DFT results

r2SCAN predicts that the (001) facet of Nb3P (P42/n, no. 86) (terminated by Nb (out of NbP) over P (out of NbP) and 2 Nb) has a mean in-plane tensile surface stress of 2.8 N/m.

r2SCAN gives the (100) facet of NiTmC2 (Amm2, no. 38) (terminated by a half layer of Tm over NiC2) a mean in-plane tensile surface stress of 0.2 N/m.

r2SCAN gives the (010) facet of Ga2Ca5N4 (Cmce, no. 64) (terminated by a half layer of Ca over N and Ga) a mean in-plane tensile surface stress of 1.0 N/m.

r²SCAN+rVV10 predicts that the (130) facet of AgLaBaTe3 (Cmcm, no. 63) (terminated by Ag over BaTe) has a mean in-plane tensile surface stress of 0.5 N/m.

r2SCAN gives the (100) facet of cubic hafnium(IV) nitride (terminated by a half layer of Hf over 2 N) a mean in-plane tensile surface stress of 3.2 N/m.

r2SCAN gives the (10-10) facet of In3La5Ca (P-62m, no. 189) (terminated by La2In over CaLaIn) a mean in-plane tensile surface stress of 1.1 N/m.

r2SCAN gives the (10-10) surface of FeTa3S6 (P6322) (ending in half a plane of Ta2S4 over FeTa2S4) a mean in-plane tensile surface stress of -0.1 N/m.

r2SCAN gives the (001) facet of Re4PrSi2 (Cmmm, no. 65) (terminated by a half layer of PrRe2 over Re2Si2) a mean in-plane tensile surface stress of 1.8 N/m.

r2SCAN gives the (010) facet of Pd2CoSe2 (Ibam, no. 72) (terminated by Se over Pd) a mean in-plane tensile surface stress of 1.7 N/m.

r2SCAN gives the (110) surface of Dy2Ni3B6 (Cmmm) (ending in 2 B over Dy) a mean in-plane tensile surface stress of -0.6 N/m.

r2SCAN gives the (010) facet of Co2TaB (P21/c, no. 14) (terminated by 2 Co over TaB) a mean in-plane tensile surface stress of 4.0 N/m.

r2SCAN gives the (10-11) surface of Nb2InC MAX phase (P63/mmc) (ending in half a plane of C over In) a mean in-plane tensile surface stress of 1.1 N/m.

r2SCAN predicts that the (110) facet of InCu2Y2 (P4/mbm, no. 127) (terminated by a half layer of In over Y) has a mean in-plane tensile surface stress of 0.6 N/m.

r2SCAN predicts that the (111) facet of CsCl-type ruthenium monosilicide (terminated by a half layer of Ru over Si) has a mean in-plane tensile surface stress of 2.5 N/m.

r2SCAN gives the (0001) facet of Sn6V6Y (P6/mmm, no. 191) (terminated by a half layer of Sn over Sn) a mean in-plane tensile surface stress of 2.9 N/m.

r2SCAN predicts that the (100) facet of Ag3SbS4 (Pmn21, no. 31) (terminated by AgS over AgSbS2) has a mean in-plane tensile surface stress of 0.1 N/m.

r2SCAN predicts that the (10-11) facet of GaFe3Ge2 (P6/mmm, no. 191) (terminated by a half layer of Fe over Ge) has a mean in-plane tensile surface stress of 1.1 N/m.

r²SCAN+rVV10 predicts that the (110) facet of MgCu2SiTe4 (I-42m, no. 121) (terminated by a half layer of Cu over Te) has a mean in-plane tensile surface stress of 0.3 N/m.

r²SCAN+rVV10 predicts that the (111) facet of TlI-type tin monosulfide (terminated by SnS over SnS) has a mean in-plane tensile surface stress of -0.8 N/m.

r²SCAN+rVV10 gives the (021) facet of In2Te (Cmcm, no. 63) (terminated by Te over In) a mean in-plane tensile surface stress of 0.0 N/m.

r2SCAN predicts that the (10-11) surface of Y4MgAg2Zn (R-3m) (ending in half a plane of Mg over Y) has a mean in-plane tensile surface stress of 1.1 N/m.

r²SCAN+rVV10 gives the (111) surface of Nb(S2)(P2S6) (Cmce) (ending in S over 2 S) a mean in-plane tensile surface stress of 0.0 N/m.

r2SCAN predicts that the (100) facet of molybdenum diphosphide (Cmc21, no. 36) (terminated by a half layer of MoP2 over MoP2) has a mean in-plane tensile surface stress of 1.6 N/m.

r2SCAN predicts that the (10-10) surface of hcp Mg (P63/mmc) (ending in Mg over Mg) has a mean in-plane tensile surface stress of 0.5 N/m.

r2SCAN gives the (001) facet of CoYGe (Pnma, no. 62) (terminated by Y over Ge) a mean in-plane tensile surface stress of 0.4 N/m.

r2SCAN predicts that the (101) facet of SnNi2Ho6 (Immm, no. 71) (terminated by a half layer of Sn over HoNi) has a mean in-plane tensile surface stress of -0.1 N/m.

r²SCAN+rVV10 gives the (010) surface of C16H17ClO2Sn (Cc) (ending in H over H (out of HC), C2Cl (out of HC4Cl), H (out of H2C), C (out of HC2), HC, HC, HC (out of HC2), HC (out of H2C), O, H, HC2 (out of HC4Cl), H3C, C (out of HC), H and Sn) a mean in-plane tensile surface stress of 0.1 N/m.

r2SCAN predicts that the (107) facet of Cu4La3P4O2 (I4/mmm, no. 139) (terminated by Cu over O) has a mean in-plane tensile surface stress of 1.0 N/m.

r2SCAN predicts that the (010) surface of Gd3Ir (Pnma) (ending in Gd over GdIr) has a mean in-plane tensile surface stress of 0.6 N/m.

r2SCAN gives the (102) facet of silver hexafluorotantalate (P42/mcm, no. 132) (terminated by F over F and F) a mean in-plane tensile surface stress of 0.5 N/m.

r2SCAN gives the (001) facet of FeScSi (Pnma, no. 62) (terminated by a half layer of Si over a half layer of Fe, a half layer of Fe, a half layer of Si and Sc) a mean in-plane tensile surface stress of 0.4 N/m.

r2SCAN gives the (103) facet of Ni2ScP2 (I4/mmm, no. 139) (terminated by Ni over P) a mean in-plane tensile surface stress of 2.1 N/m.